Within Stillinger-Weber (force field), HgSeTeZn (space group R3m) is found to have a modulus of rigidity (Hill average) of 20.69 GPa, a Hill-averaged Young's modulus of 54.98 GPa, an elastic constant C11 of 79.52 GPa, an elastic constant C12 of 38.67 GPa, an elastic constant C13 of 38.26 GPa and an elastic constant C33 of 91.98 GPa.
ordered InP0.375As0.625 (space group Amm2) (Amm2 chemical order, 54% hetero-pairs) was studied in r2SCAN, where its E_rel (reference: Amm2 ordering, 42% unlike pairs) equals 0.517 meV per atom.
CFe2Zr (space group Fm-3m) was studied in PBEsol, where its cell volume per atom equals 11 A^3/atom.
ordered CoGe0.25Si0.75 (space group R3) (-2% uniaxial deformation along [1-100]) was studied in MACE-MPA-0 (machine-learned potential), where its ΔE vs. the undeformed cell equals 4.556 meV per atom and its uniaxial normal stress (compression negative) equals -6.628 GPa.
O10Ta3V (space group Pm) (biaxial ε∥ = -1.6%, (001) plane) was studied in PBEsol (remark: doubtful), where its ΔE vs. the undeformed cell equals 8.585 meV per atom.
Ga4Al2Sb2PN3 (space group Pm) (+0.8% uniaxial strain along [001]) was studied in PBEsol, where its a equals 6.972 angstrom, its b lattice parameter equals 3.331 angstrom, its lattice constant c equals 9.442 angstrom, its mass per unit volume equals 4.924 g/cm^3, its mean nearest-neighbour (NN) spacing equals 2.083 angstrom and its shortest Sb nearest-neighbour distance equals 2.553 angstrom.
melilite-type Ba2Ge2O7Zn was studied in AM05, where its hole eff. mass (directional harmonic avg.) equals 3.284 mₑ.
AlGa5P5Sb (space group P3m1) was studied in r2SCAN, where its cell volume per atom equals 22 A^3/atom.
Within r²SCANh, ordered Hf0.5Ti0.5O2 (space group P21/c) (+1% uniaxial deformation along [100]) is found to have a computed lowest direct band-gap energy E_dir of 3.453 eV.
Within r²SCAN+rVV10, CrF2 (space group P42/mnm) (remark: not the ground state) is found to have a magnetization M of 0.0 μB/atom.
Within LDA, a 2D form of Bi4GeSnTe8 (uniaxial strain εyy = -1%, y in-plane and ⊥ shortest lattice vector) (remark: doubtful: the k-points may have missed a band edge, or a crossing of bands) is found to have an ionization energy of 5.3 eV.
Si was studied in revPBE (remark: doubtful: it includes the strain energy of another functional's geometry), where its relative energy ΔE vs. the lonsdaleite-type polymorph equals -11.25 meV per atom.
ordered AlTe0.5Se0.5 (space group R3m) was studied in PET-OMAD-S+D3(BJ) (machine-learned potential), where its cell volume per atom equals 26 A^3/atom.
Within PBE, Au3Ni5 (space group I4/mmm) (biaxial ε∥ = -1%, (110) plane) is found to have an a of 5.477 angstrom, a lattice constant c of 7.199 angstrom, a mass per unit volume of 13.60 g/cm^3, a mean nearest-neighbour (NN) spacing of 2.628 angstrom, a shortest Ni nearest-neighbour distance of 2.628 angstrom and a longest Ni bond length in the first coordination shell of 2.739 angstrom.
Within PBEsol, SnGe2SeTe2 (space group P3m1) (+1.5% biaxial strain in the (0001) plane, other dimensions held) is found to have a mean nearest-neighbour (NN) spacing of 2.859 angstrom, a shortest Te nearest-neighbour distance of 2.860 angstrom and a longest Te bond length in the first coordination shell of 3.139 angstrom.
Al2O3 (space group R-3) (+2% uniaxial strain along [0001]) was studied in PBE+D3(BJ), where its min. optical phonon freq. at Γ (imag. as negative) equals 265.7 cm-1, its ε∞ (isotropic average) equals 3.146, its long-wavelength index of refraction (isotropic average) equals 1.774 and its extraordinary minus ordinary refractive index equals -0.034. In the lab, unstrained Al2O3 (phase not stated) shows an electronic permittivity of 3.13. In the lab, unstrained Al2O3 (sapphire, R-3c) shows a refractive index of 1.768 (single crystal, at 589.29 nm, 298 K) and a size of the birefringence of 0.008 (single crystal, at 1053 nm).
Within PET-MAD-S 1.6 (machine-learned potential), ordered Hf0.5Zr0.5N (space group P4/nmm) (biaxial ε∥ = -1.2%, (110) plane) is found to have a ΔE vs. the undeformed cell of 6.103 meV per atom and a mean biaxial stress (tension positive) of -7.123 GPa.
La4Mn3O10 (space group I4/mmm) was studied in PBE+U, where its magnetization M equals 0.8 μB/atom.
BaSrHf2O6 (space group P4/mmm) (P4/mmm order with 67% unlike pairs) was studied in r2SCAN (remark: doubtful: it includes the strain energy of another functional's geometry), where its E_rel (reference: P4/mmm ordering, 33% unlike pairs) equals 2.513 meV per atom.
CoCuSi4 (space group R-3m) (+3% biaxial strain in the (0001) plane) was studied in BLYP, where its cell volume per atom equals 15 A^3/atom.
MoO9W2 (space group P4/mmm) (at a pressure of 5 GPa) was studied in PBE, where its cell volume per atom equals 14 A^3/atom.
ordered In0.25Ga0.75Se (space group Cm) was studied in rev-vdW-DF2, where its conduction-band effective mass equals 0.08 mₑ.
Cs2LiSbBr6 (space group Amm2) (+1.5% shear strain between [001] and [100]) was studied in HSE06, where its computed band gap equals 0.9 eV.
Ni5Mg4Ga (space group P4/m) was studied in r2SCAN, where its cell volume per atom equals 13 A^3/atom.